Calculated properties

formula, case, functional, remark, result
LiNbO3-type LiTaO3, "F_i center, growth conditions chosen to minimise the dopant's formation energy, F chemical potential -3.04 eV referenced to the element", r2SCAN with HSE06 band edges, a lower state may be missing; not checked against measurements, formation energy with Fermi level at valence band top (charge +5) -1.72 eV; formation energy with Fermi level at valence band top (charge 0) 3.76 eV; formation energy with Fermi level at valence band top (charge -1) 5.25 eV; formation energy with Fermi level in mid gap 2.54 eV
HfBr3* on Si-terminated HfSi(210) (cell axes b < c < a), -, r2SCAN+rVV10//rev-vdW-DF2, the same calculation in rev-vdW-DF2 missed its lab check on binding energies, harmonic free energy of adsorption at 10 Pa (200 °C) -2.71 eV; harmonic free energy of adsorption at 10 Pa (300 °C) -2.43 eV; harmonic free energy of adsorption at 10 Pa (400 °C) -2.15 eV
pristine CoSi2(111) terminated by a complete Si–Co–Si triple layer, "surface Si atom (bonded to 3 Co and 2 Si, and to Cl of the adsorbate; level with the adsorbate-free surface's top heavy atom) beside reacted Cl2 (split into 2 × Cl (on Co and Si)), adsorbate coverage of 0.91 per nm²", r2SCAN+rVV10, other products may be lower, shortest bond length Si-Co 2.21 Å; longest bond length Si-Co 2.34 Å; shortest bond length Si-Si 2.56 Å; longest bond length Si-Si 2.60 Å; bond length Si-Cl (to the adsorbate) 2.17 Å
"Ti-doped t-ZrO2 (P42/nmc, 37.5% Ti on cation sites)", "unstressed, disorder represented by a single Zr20Ti12O64 quasirandom cell", HSE06 on r2SCAN+rVV10 geometries, "the same calculation in r2SCAN+rVV10 missed its lab check; the tetragonal cell is distorted, and is tetragonal only on average", energy relative to the monoclinic phase 37.4 meV per formula unit
wurtzite GaN with 25% Mg and 25% Zr on the cation sublattice, "unstressed, disorder represented by a single Ga24Mg12Zr12N48 quasirandom cell", HSE06 hybrid DFT, not checked against measurements, lattice constant a 3.357 Å; lattice constant c 5.185 Å
dimerized Si(100)-(2×1) with one terminal Si-Cl bond per dimer atom, "etch step Cl2(g) → Cl (on the site's neighbour Si) + Cl (on the site's own Si), with the surface's Si-Si (the named bond) parted (the first reaction of Cl2 near the Si-Si dimer bond of (*O)(*Si)(*SiCl)SiCl; O inserted in one of its back bonds), A_cell = 1.18 nm²", HSE06-D3(BJ)//r2SCAN+rVV10, "its k-points omit Γ, so the gap may be too wide", "calculated gap of the thin slab with its surface states (before the step) 2.16 eV; highest occupied level of the slab (before the step, relative to vacuum) -6.61 eV; lowest unoccupied level of the slab (before the step, relative to vacuum) -4.45 eV; calculated gap of the thin slab with its surface states (at the transition state) 1.71 eV; calculated gap of the thin slab with its surface states (with the products adsorbed) 2.12 eV"
aqueous complex formation ([Ru(H2O)6]^2+ + NO3^- = [Ru(NO3)(H2O)5]^+ + H2O), "ligand, in any protonation state: nitrate", LC-ωPBE-D3(BJ)/SMD//B3LYP-D4 with no outer waters, the same calculation in ωB97M-V/SMD missed its lab check; the method's mean absolute error on like measurements is 8.8 log units, log10 of the binding constant at 25 °C 3.7
amorphous SiO2 film surface with an areal OH density of 4.1/nm², "reaction [C5H13O2Si]* + Ru(tmm)(CO)3 → [C5H13O2Si]Ru(tmm)(CO)2* + CO (Ru(tmm)(CO)3 = tricarbonyl(trimethylenemethane)ruthenium) at a full inhibitor layer of trimethoxy(propyl)silane (bound by Si(nPr)(OMe)3 + H* → SiC5H13O2* + CH4O; 2.8 per nm²), less one molecule per cell,, cell footprint 1.45 nm², gas pressure set to 10 Pa", transition-state theory on rev-vdW-DF2//r2SCAN+rVV10, not checked against measurements; an unconfirmed saddle; one patch of a glass that a learned potential made; the slab has a lower form; with estimated vibrations, log10 of the rate constant of the reaction from the adsorbed state in s⁻¹ (250 °C) -7.8
clean (100) surface of TiN, "reaction Ru(EtCp)2 → C14H17Ru* + H* (by C-H scission, on the surface's metal atoms; Ru(EtCp)2 = bis(ethylcyclopentadienyl)ruthenium) at a full inhibitor layer of methanethiol (bound by MeSH → CH3S* + ½ H2; 6.2 per nm²), less one molecule per cell,, cell footprint 1.78 nm², gas pressure set to 10 Pa", transition-state theory on r2SCAN+rVV10, not checked against measurements; a higher saddle may lie on the way; with estimated vibrations, Arrhenius activation energy of the reaction from the adsorbed state (250 °C) 2.47 eV; log10 of the prefactor of the reaction from the adsorbed state in s⁻¹ (250 °C) 13.5; log10 of the rate constant of the reaction from the adsorbed state in s⁻¹ (250 °C) -10.4; log10 of the reverse rate constant in s⁻¹ (250 °C) 7.0; log10 of the reaction probability per collision (250 °C) -23.2
pristine Ru(0001), "reaction MoCl5 → MoCl4* + Cl* at a full inhibitor layer of trimethoxy(propyl)silane (bound by Si(nPr)(OMe)3 → SiC6H15O3* + ½ H2; 1.9 per nm²), cell footprint 1.57 nm², gas pressure set to 10 Pa", transition-state theory on rev-vdW-DF2//r2SCAN+rVV10, "not checked against measurements; an unconfirmed saddle; the inhibitors move aside, over an unknown barrier; with estimated vibrations", log10 of the reverse rate constant in s⁻¹ (400 °C) 11.8
the gas-phase dissociative ionization e⁻ + GeH3(SH) → GeH3⁺ + SH + 2 e⁻, -, B2GP-PLYP-D3(BJ)//ωB97X-D3(BJ), not checked against measurements, thermochemical threshold energy at 0 K 11.18 eV
amorphous Ga-Zn oxide (Ga:Zn = 5:1), "Ga atom (neighbours O at 1.88, 1.89, 1.89 and 1.90 Å; nearest metal Ga at 2.96 Å; 2.02 Å from the defect) at an O vacancy holding one H (charge 0; as H on metal; the missing O was bonded to 3 Ga; nearest metals Ga at 1.7 Å, Ga at 1.8 Å, Ga at 2.0 Å, Ga at 3.2 Å and Ga at 3.5 Å)", LAK on r2SCAN geometries, a learned potential made the glass; this form is never the stable one in HSE06, net s spin on the atom (in its PAW sphere) 0.025 electrons; net p spin on the atom (in its PAW sphere) 0.020 electrons; net d spin on the atom (in its PAW sphere) 0.010 electrons
pristine W(110), "MoCl5 adsorbed on a full inhibitor layer of aniline (bound by aniline → C6H6N* + ½ H2; 2.0 per nm²), less one molecule per cell,, in-plane cell area 1.48 nm²", r2SCAN+rVV10, -, shortest distance from the molecule's Mo to the surface's W 2.64 Å; shortest distance from the molecule's Cl to the surface's W 2.46 Å; height of the precursor's Mo above the undisturbed layer's top heavy atom -0.1 Å; net Bader charge of the adsorbed molecule -1.89 e
reaction Rh(Me-amd)(CO)2* + H* → Rh(CO)2* + HMe-amd* on Rh(111), "HMe-amd: N,N'-dimethylacetamidine, Me-amd: N,N'-dimethylacetamidinate", RPBE//rev-vdW-DF2, this method puts whole depositions too far uphill, reaction energy (each species adsorbed separately) 0.04 eV
NH2⁻ formation via W atom loss upon electron attachment to gas-phase W(NH2), -, ωB97M-V//ωB97X-D3(BJ), "not checked against measurements; includes a large, rough spin-orbit shift; a ground state's spin is unsure", thermochemical threshold energy at 0 K 3.30 eV
gaseous GeMe3(CF3)⁺, "doublet, cation of: trimethyl(trifluoromethyl)germane", ωB97X-D3(BJ), -, Hirshfeld charge on the Ge atom 0.55 e; Hirshfeld charge on each methyl ligand 0.05 e; Hirshfeld charge on the trifluoromethyl ligand 0.28 e; Hirshfeld spin population on the Ge atom 0.14; Hirshfeld spin population on each methyl ligand 0.03; Hirshfeld spin population on the trifluoromethyl ligand 0.78
B1 YSb, cell and coordinates from the r²SCAN meta-GGA, r2SCAN + Boltzmann transport with a constant relaxation time, "this method missed its lab check on Hall coefficients for a constant mean free path; without dispersion, so weakly bound layers or chains may lie too far apart; the mean Hall coefficient's sign depends on the scattering that is assumed", ordinary weak-field Hall coefficient at 295 K (negative if electron-like) 6.27 ×10⁻¹⁰ m³/C
polar Pca2₁ Hf0.5Zr0.5O2 containing Y on 6.25% of cation sites together with compensating O-site vacancies on 1.56% of O sites, "(001) film, -1% biaxial strain, Hf15Zr15Y2O63 SQS cell, homogeneous polarization switching via Pbcm with O crossing the cation planes", r2SCAN+rVV10, -, mean travel of the anions relative to the cations 0.703 Å; effective charge of an anion over its travel -1.99 e
pristine Mo(110), "reaction SiMe2(NMe2)2 → C6H17N2Si* + H* (by C-H scission; SiMe2(NMe2)2 = bis(dimethylamino)dimethylsilane), cell footprint 1.12 nm², gas pressure set to 10 Pa", transition-state theory on rev-vdW-DF2//r2SCAN+rVV10, this method missed its lab check on sticking probabilities; assumes that the H is carried off; crowded by its periodic images; with estimated vibrations, "log10 of the net rate per site in s⁻¹, ignoring competing reactions (150 °C) 4.3; log10 of the net rate per site in s⁻¹, ignoring competing reactions (250 °C) 4.3; log10 of the net rate per site in s⁻¹, ignoring competing reactions (350 °C) 4.2; log10 of the net rate per site in s⁻¹, ignoring competing reactions (450 °C) 4.2"
gaseous c-Si5H10, name: cyclopentasilane, binary-encounter-Bethe (BEB) theory on Hartree-Fock orbitals with an ωB97M-V threshold, not checked against measurements, electron energy at the peak of the ionization cross section 58 eV
fluorinated α-Al2O3 (0001) surface with an F coverage of 15.3 nm⁻², "ligand transfer F* + BCl3 → Cl* + BFCl2, which hands Cl to a top Al atom (originally bonded to 3 O and 3 F; already with 1 Cl in place of as many F), 1.37 nm² slab cell", r2SCAN+rVV10, -, zero-point correction to the activation barrier (from the adsorbed state) -0.04 eV; zero-point correction to the transition-state energy (relative to the separated reactants) -0.04 eV; zero-point correction to the adsorption energy before reaction 0 eV
the reaction Ta(NH3)Cl4* → TaCl4* + NH3* on N-terminated ε-TaN(10-11), -, harmonic transition-state theory on r2SCAN+rVV10//rev-vdW-DF2, the same calculation in rev-vdW-DF2 missed its lab check on barriers, "log10 of the forward rate constant in s⁻¹ (200 °C) 2.2; log10 of the forward rate constant in s⁻¹ (300 °C) 4.2; log10 of the forward rate constant in s⁻¹ (400 °C) 5.6; log10 of the backward rate constant in s⁻¹ (300 °C, per site at unit coverages) -4.8"
gas-phase ion-pair formation e⁻ + SeMe(CF3) → SeMe⁺ + CF3⁻ + e⁻, -, B2GP-PLYP-D3(BJ)//ωB97X-D3(BJ), not checked against measurements, thermochemical threshold energy at 0 K 9.82 eV
amorphous In-Zn-O with In:Zn = 2:1, "O atom (of a hydroxyl; neighbours In at 2.19 Å (which has 7 O), In at 2.29 Å (4 O), In at 2.43 Å (5 O); H at 1.000 Å; 1.0 Å from the defect) at interstitial H (charge -1; as a hydroxyl; nearest metals In at 2.5 Å, Zn at 2.6 Å, In at 2.7 Å, In at 2.9 Å and In at 2.9 Å)", r2SCAN meta-GGA, "not checked against measurements; a learned potential made the glass; it may ionize in a larger cell; metals trap two of the electrons, and in HSE06 such forms are almost never as stable as charge +1; includes a lasting rearrangement of the glass; without the cell's charged background, about 0.2 eV higher per unit of positive charge; with the core hole its sign may differ", initial-state O 1s binding-energy shift (relative to its element's mean in the defect-free film) 0.13 eV; initial-state O 1s binding-energy shift (relative to the same atom without the defect) -0.03 eV